Simulation summary

CdAlAsSe (space group R3m, no. 160), F dopant on a Se site, in the growth that favours it most
functional: r²SCAN+rVV10 with HSE06 band edges
formation energy with Fermi level in mid gap: 1.39 eV

BiTa7O19 (space group P-6c2, no. 188), Ta self-interstitial, in the growth that favours it most
functional: r²SCAN with HSE06 band edges
remark: further charges may be stable
formation energy with Fermi level in mid gap: -0.02 eV

alpha-As2Te3 (space group C2/m, no. 12), As-site vacancy, site 4i at 0.12 0 0.44, in the growth that favours it most
functional: r²SCAN+rVV10 with HSE06 band edges
remark: From another starting structure this defect rearranged the whole cell, so a lower form exists, its energies are upper limits, and its levels may be wrong
formation energy with Fermi level in mid gap: 0.84 eV

Li2Ti6O13 (space group C2/m), N on O's site, site 4i at 0.3 0 0.57, in the growth that favours it most
functional: r²SCAN with HSE06 band edges
remark: further charges may be stable
formation energy with Fermi level in mid gap: 2.06 eV

Ba2(BO3)Br (space group P-3m1), O on Br's site, in the growth that favours it most
functional: r²SCAN with HSE06 band edges
formation energy with Fermi level in mid gap: 0.40 eV

parawollastonite (CaSiO3), La dopant on a Ca site, site 4e at 0.26 0.12 0.6, in the growth that favours it most
functional: r²SCAN with HSE06 band edges
remark: further charges may be stable
formation energy with Fermi level in mid gap: -0.58 eV

ZnIn2SnP4 (space group I-42m, no. 121), Mg dopant on an In site, in the growth that favours it most
functional: r²SCAN with HSE06 band edges
formation energy with Fermi level in mid gap: 0.46 eV

CdGaSbS (space group R3m), Li on Cd's site, in the growth that favours it most
functional: r²SCAN+rVV10 with HSE06 band edges
formation energy with Fermi level in mid gap: 0.31 eV